DFT results

We ran DFT-PBE on ScCuS₂ (P3m1) and found that its formation energy is -1.30 eV/atom.
When Ba₂ZrVO₆ (I4/mmm) is calculated with PBE+U, the volume is 13.9 Å³/atom.
We ran PET-OMAD-S+D3(BJ) (machine-learned potential) on SrMg₂Bi₂ (P3̄m1) (+2.4% strain applied along the [112̄0] axis) and found that its volume is 30.0 Å³/atom.
We ran HSE06@PBE on a 2D form of SnS₂ (both in-plane lattice constants changed by +3%) and found that its electron affinity is 5.18 eV.
We ran r²SCAN0+D4 on CaSe2 (I4/mmm) and found that its calculated band gap is 1.87 eV.
When inverse spinel MgGa₂O₄ (Imma) (-1.6% strain applied along the [010] axis) is calculated with DFT-PBE, the energy relative to the unstrained cell is 2.123 meV/atom and the uniaxial stress, positive in tension is -4.081 GPa.
As measured, ZnSiN2 (Pna21) has a refractive index of 2.179 (film, at 676.4 nm, in the basal plane, TE min guided mode, assumed to be n_x). When ZnSiN2 (P3m1) is calculated with DFT-PBE (remark: doubtful), the mean electronic relative permittivity is 6.185 and the long-wavelength refractive index (mean over directions) is 2.487.
When CdAl₂Bi₂ (Cmmm) is calculated with vdW-DF2 (remark: doubtful: it includes the strain energy of another functional's geometry), the formation energy is 0.25 eV/atom.
We ran DFT-PBE on CSi₄ (R3̄m) and found that its volume is 16.2 Å³/atom.
We ran PBE+D3(BJ) on Sn₂Se₃Te (Pmn2₁) and found that its calculated band gap is 0.00 eV.
When a 2D form of MgPbO₂ (both in-plane lattice constants changed by +2%) is calculated with HSE06@PBE, the calculated smallest direct gap is 2.933 eV.
When Li₂Ca₂AsSb (P4mm) is calculated with DFT-PBE, the lowest optical phonon at the zone centre (negative if imaginary) is -148.7 cm⁻¹.
When CdZnO₂ (R3̄m) is calculated with DFT (LDA), the energy relative to the P-4m2 structure is 34.76 meV/atom.
When Fe₃Rh₃AsP₂ (Pm) is calculated with DFT-PBE, the density of states within about 0.2 eV of the Fermi level is 0.689 states/eV per atom, the spin polarisation near the Fermi level is -76.37 % and the largest spin moment on one atom is 2.413 μB.
We ran HSE06@PBE on a 2D form of WMoO₆ (both in-plane lattice constants changed by +1.6%) and found that its calculated band gap is 3.12 eV.
We ran SevenNet-l3i5 (machine-learned potential) on MnFe2Ni9 (P-3m1) and found that its formation energy is -0.09 eV/atom.
When AgBeP (P4/nmm) is calculated with PET-OMat-S (machine-learned potential), the formation energy is -0.06 eV/atom.
We ran DFT-PBEsol on LaTaFe4Si4 (C2/m) (remark: doubtful: it includes the strain energy of another functional's geometry) and found that its formation energy is -0.48 eV/atom.
When KLaHf₂O₆ (Pmm2) is calculated with DFT-PBE (remark: doubtful: it includes the strain energy of another functional's geometry), the formation energy is -3.33 eV/atom.
We ran PW91 on Pb2TiNbO6 (P4/mmm) and found that its volume is 13.2 Å³/atom.
When Zn₆S₂Se₃Te (P3m1) is calculated with DFT-PBEsol, the lattice constant a is 3.972 Å, the lattice constant c is 19.50 Å, the density is 5.116 g/cm³ and the mean distance to the nearest neighbour is 2.402 Å.
As measured, HFeO2 (α (goethite), Pnma) has an ordered moment of 4 μB (for Fe). When lepidocrocite (HFeO₂) (Cmcm) is calculated with LAK (remark: not the ground state), the largest spin moment on one atom is 4.205 μB.
When ZrBeSi (P63/mmc) is calculated with SCAN, the volume is 14.5 Å³/atom.
We ran TASK on K₃TeF (Pm3̄m) (under biaxial strain of -1.2% in the (001) plane) and found that its electron effective mass is 0.46 m_e.